rev-vdW-DF2 gives SiH2Cl adsorbed on Si-terminated IrSi(011) (axes b < a < c) precovered with 4.4 PF3 per nm² (slab cell with a surface area of 1.57 nm²) a d(Si_ads–Ir_surf), shortest of 2.32 angstrom, a d(Cl_ads–Si_surf), shortest of 2.37 angstrom, a longest silicon-hydrogen bond length in the adsorbate of 1.49 angstrom and a d_Si–Cl of the adsorbed species of 2.24 angstrom.

rev-vdW-DF2 gives SiH3SiH2 on Ir(111) with 7.8 preadsorbed Cl atoms per nm² (slab cell with a surface area of 1.03 nm²) (remark: a bond is so stretched that an adsorbate may be little more than its pieces; the search may have missed a lower arrangement of the layer) a d(Si_ads–Ir_surf), shortest of 2.33 angstrom, a d(H_ads–Ir_surf), shortest of 1.63 angstrom, a longest silicon-hydrogen bond length in the adsorbate of 1.50 angstrom and a d_Si–Si of the adsorbed species of 2.89 angstrom.